compound & space group & system & method & theoretical largest energy gap near the Fermi level [eV] & theoretical occupied-unoccupied gap [eV] \\
\hline
ordered Cd0.25Zn0.75Te & P-4m2, no. 115 & neutral H interstitial (H_i), 32 atoms/cell & SOGGA & 0.706 & 0.000 \\
NaInGe2O6 & C2/c, no. 15 & S replacing O (S_O) (2-fold site), 1/24 substitution & DFT-PBEsol & 1.950 & 1.950 \\